the elementary step HCOOH* + * → CHOH* + O* on Ru(0001) was studied in RPBE//rev-vdW-DF2, where its energy barrier for the surface reaction from the adsorbed initial state equals 0.90 eV and its apparent activation barrier, referenced to the gas-phase reactant equals 0.72 eV.
the elementary step CH$_3$I* + * → CH$_3$* + I* on Mo(111) was studied in optB88-vdW//rev-vdW-DF2 (remark: the same calculation in rev-vdW-DF2 missed its lab check), where its energy barrier for the surface reaction from the adsorbed initial state equals 0.07 eV and its apparent activation barrier, referenced to the gas-phase reactant equals -1.05 eV.